Simulation summary

## single Co adatom on Ru(0001) with Ir in a quarter of its top layer
r2SCAN+rVV10 results
remark: the added element's arrangement is assumed
distance to the nearest Ru atom (at the easiest hop's saddle): 2.37 Å
height above the clean surface's outermost atom (at the easiest hop's saddle): 1.86 Å
Bader charge (at the easiest hop's saddle): 0.29 e
magnitude of its Hirshfeld spin moment (at the easiest hop's saddle): 2.22 μB